DFT results

InGaZnO4 in the amorphous phase, Ga atom (bonded to 4 O; 3.95 Å from the defect) at an O vacancy holding one H (charge +1; as H on metal; the missing O was bonded to 2 In, 1 Ga and 1 Zn; nearest metals Ga at 2.0 Å, In at 2.3 Å, Zn at 2.3 Å, In at 2.4 Å and Zn at 3.3 Å)
functional: r2SCAN
remark: such values missed their lab check; a learned potential made the glass
nuclear quadrupole coupling constant C_Q of ⁷¹Ga: -18.1 MHz
EFG tensor asymmetry: 0.72